Calculated properties

At the SCAN level, ordered AlP₀.₂₅As₀.₇₅ (Cc, #9) (remark: doubtful: it includes the strain energy of another functional's geometry) shows an energy of formation of -0.64 eV per atom.

According to PET-MAD-S 1.6 (machine-learned potential), ZnGa₂S₄ (P1, #1) has an energy of formation of -0.91 eV per atom.

According to DFT (r2SCAN), RuCu₄Al₇ (Pmmm, #47) (remark: doubtful: it includes the strain energy of another functional's geometry) has an energy of formation of -0.14 eV per atom.

According to PET-OMAD-S (machine-learned potential), As2Se5 (Fdd2) has an energy of formation of 0.02 eV per atom.